Simulation summary

Q: What does SG4 give for Al2GeMgN4 (space group I-42m)?
A: The atomic volume is 11.0 A^3/atom.

Task: estimate the DFT (r2SCAN) result for Au2Lu (space group P6/mmm) (+2.4% uniaxial strain parallel to [0001]).
Answer: softest optical mode frequency at q = 0 (negative if unstable) 45.73 cm⁻¹

Q: What does r2SCAN+rVV10 give for Hf2Pt6Sc3Ta (space group Cmmm)?
A: The E_f is -1.04 eV/atom.

Q: What does DFT (r2SCAN) give for CeFeGa2 (space group Cmcm)?
A: The E_f is -0.22 eV/atom.